revTPSS predicts that tetragonal TaNbZn<sub>4</sub>Tl<sub>2</sub> in P4/mmm, no. 123 ((1,1) superlattice) (remark: doubtful: the k-mesh, or the interpolation on it, may be too coarse) has a reflectivity at 589 nm of 53.27 %, a RI at 589 nm of 4.109 and a k (589 nm) of 3.011.

DFT-LDA predicts that InGaNAs in P3m1 has a near-Fermi-level density of states (DOS, window half-width ≈ 0.4 eV) of 0.100 states/eV per atom.

RPA@r2SCAN gives NbGeO4 in Cmmm (1 + 1 superlattice) an E<sub>form</sub> of -2.24 eV/atom.

vdW-DF2 gives orthorhombic Mg<sub>3</sub>ZnSe<sub>2</sub>S<sub>2</sub> in Cmm2, no. 35 ((1,1) superlattice) an absorption edge at α = 10 μm⁻¹ of 3.189 eV, a reflectivity at 589 nm of 19.80 %, a RI at 589 nm of 2.603, a k (589 nm) of 0.027, a RI at 193 nm of 2.031 and a k (193 nm) of 1.571.